* GeSb2Se2Te2, neutral point defect V_Se (next to 3 Sb) in a sheet, simulation box of 28 atoms: DFT (LDA) (remark: doubtful) electron affinity 5.81 eV
* Co2B in I4/mcm, point defect C_B, 25% C doping: DFT-PBEsol density of states within about 0.4 eV of the Fermi level 1.040 states/eV per atom, spin polarisation near the Fermi level -50.23 %, net spin moment of the cell 7.847 μB, largest spin moment on one atom 1.024 μB
* hcp Y in P63/mmc, (10-10) surface, 15.6 Å film: DFT-r2SCAN surface energy 1.03 J/m²
* (100)-oriented In2AlAs3 surface in I-4m2, 8.4-Å-thick slab: DFT-r2SCAN mean distance to the nearest neighbour 2.537 Å, distance between the film's outermost nuclei 6.914 Å, shortest distance between two atoms 2.427 Å
* (100)-oriented ordered Zr0.5Ti0.5Si surface in Pmn21, 3.7-Å-thick slab: DFT-PBE mean distance to the nearest neighbour 2.522 Å, distance between the film's outermost nuclei 2.112 Å, shortest distance between two atoms 2.409 Å
* (100)-oriented FeCo4 surface in C2/m, 10.7-Å-thick slab: SevenNet-0 (machine-learned potential) surface energy 2.17 J/m²
* HfSi in P63/mmc: MACE-MPA-0 (machine-learned potential) (remark: doubtful: it relaxed to a cell whose proportions differ from the given one's by over 8%) energy of formation -0.46 eV per atom [expt.: HfSi (Pnma): formation enthalpy = -34 kcal/mol (298 K, listed as formation energy)]
* (110)-oriented Mn2NiAu surface in P4/mmm, 6.3-Å-thick slab: DFT-PBE density of states within about 0.2 eV of the Fermi level 0.648 states/eV per atom, largest spin moment on one atom 3.935 μB
* Zn3S2Se in Cm, neutral point defect V_Zn (site 1 of 6), simulation box of 36 atoms: DFT-PBEsol largest spin moment on one atom 0.003 μB
* (001)-oriented FeSi-type RhSn surface, 7.7-Å-thick slab: DFT-r2SCAN surface energy 1.07 J/m²
* TaNbO5 in P2/m: DFT-PBE lattice constant a 5.756 Å, lattice constant b 3.601 Å, lattice constant c 12.06 Å, density 4.703 g/cm³, mean distance to the nearest neighbour 1.865 Å, β of the conventional cell 90.03 °
* TaS2, point defect P_S in a sheet, sublattice concentration 1/24: DFT-PBEsol work function 5.15 eV